LDA on r2SCAN+rVV10 geometries predicts that a wurtzite Al<sub>0.67</sub>Sc<sub>0.33</sub>N(0001) film sandwiched between two Al(111) electrodes under short-circuit boundary conditions (8 cation planes thick, ordered alloy with zigzag chains of the rarer cation, fcc Al strained to fit the film, abrupt single-domain model, with 1/3 F added for each outermost cation at its top interface, polarized away from the top interface) (remark: not checked against measurements; an electrode reconstructed; an electrode reconstructed in the reference capacitor; includes any change in the interface's reconstruction) has an energy change from the stoichiometric interface (relative to F2 at 0 K, uncorrected) of -3.93 eV per F added.